DFT results

formula, symmetry, case, functional, result
AlBiSe, P21/m, -1.2% strain applied along the [010] axis, r2SCAN+D3(BJ), strain energy Es 0.933 meV per atom; axial stress under uniaxial loading (tensile positive) -0.837 GPa
Fr2AsCl5, I4mm, +0.75% equibiaxial strain in (001), GGA-PBEsol, strain energy Es 0.184 meV per atom; average in-plane stress (tensile positive) 0.105 GPa
BaLaS2F, P4/nmm, -1% biaxial strain in the (100) plane, PET-OMat-S (machine-learned potential), strain energy Es 1.395 meV per atom; average in-plane stress (tensile positive) -0.867 GPa
M'-type lutetium tantalate, -, -1.2% equibiaxial strain in (100), PET-OMat-S (machine-learned potential), strain energy Es 1.810 meV per atom; average in-plane stress (tensile positive) -1.920 GPa